Compound, System, Method, Remark, Stable charge across the gap of In0.5Ga0.5As [e]
vacant oxygen site near the boundary between the Al2O3 overlayer and arsenic-terminated In0.5Ga0.5As(001), "3.6 Å into the amorphous Al2O3 from interface 1, the upper As-terminated (001) face of In0.5Ga0.5As against Al2O3, at a site bonded to 3 Al", TASK, one site in one model; shallow levels aren't counted, 0.00